Computed values

DFT-r2SCAN gives Al₂InNi₃ (P4/mmm) an enthalpy of formation of -0.5 eV/atom.

DFT-HSE06 gives Ga₂PtZr (Pnma) (remark: doubtful: it includes the strain energy of another functional's geometry) an enthalpy of formation of -0.9 eV/atom.

GAM gives a sheet of V2CrS6 (C2/m) (1 layer) (remark: doubtful: it includes the strain energy of another functional's geometry) an enthalpy of formation of -0.3 eV/atom.

DFT-r2SCAN gives Hg₂Zn₂BeTe₅ (Pm) an enthalpy of formation of -0.3 eV/atom.

SevenNet-0 (machine-learned potential) predicts that Au₄CdMg₃Ba₃ (Cm) has an enthalpy of formation of -0.6 eV/atom.

GAM predicts that ZnPt₅Ta₄ (P4/mmm) (remark: doubtful: it includes the strain energy of another functional's geometry) has an enthalpy of formation of -0.5 eV/atom.

DFT-PBEsol predicts that In₅Se (Cm) has an enthalpy of formation of -0.1 eV/atom.

DFT-r2SCAN gives IrNi₂V₃ (C2/m) an enthalpy of formation of -0.3 eV/atom.

PET-OMat-S (machine-learned potential) predicts that Sc4Ni8Pt8Zn3Au (Fmm2) has an enthalpy of formation of -0.6 eV/atom.

DFT-r2SCAN gives WGe₂ (Pnma) an enthalpy of formation of 0.1 eV/atom.

OFR2 predicts that Cu₃Y₃Cd₂Mg (Amm2) has an enthalpy of formation of -0.3 eV/atom.

TM gives HfNb3Rh12 (Im-3m) (remark: doubtful: it includes the strain energy of another functional's geometry) an enthalpy of formation of -0.6 eV/atom.

DFT-HSE06 gives Nb2Mo2AlC3 (P63/mmc) an enthalpy of formation of -0.5 eV/atom.

SevenNet-0 (machine-learned potential) predicts that ZrSc₃ (P6₃/mmc) has an enthalpy of formation of 0.0 eV/atom.

PET-OMat-S (machine-learned potential) predicts that Cd₃MgBa₄ (Im-3m) has an enthalpy of formation of -0.3 eV/atom.

WC predicts that GaIrZr₄ (I422) (remark: doubtful: it includes the strain energy of another functional's geometry) has an enthalpy of formation of -0.6 eV/atom.